formula	space group	functional	volume [Å³/atom]
ordered BaGa2Te1.5Se2.5	Pm, No. 6	vdW-DF-cx	31